Computed values

Task: estimate the HSE06 ΔSCF on r2SCAN+rVV10 geometries result for a Sb atom (in C2H5OSb; bonded to O, and to O of the surface) of the adsorbed product of the step O-Sb(OEt)2* + H → O-Sb(OEt)* + EtOH (earlier: Sb(OEt)3 binds at O-H and loses OEt as EtOH) on α-cristobalite SiO2(101) surface with 4.9 single silanol groups per nm² (coverage 0.61 per nm²) (remark: not checked against measurements; the product may have lower forms; less sure, as electrons probably drifted into a level that the hole pulls down; about the mean of a spin-split line).
Answer: core-level Sb 3d5/2 binding-energy shift (relative to Sb bonded to 3 O in gaseous Sb(OEt)3) -0.27 eV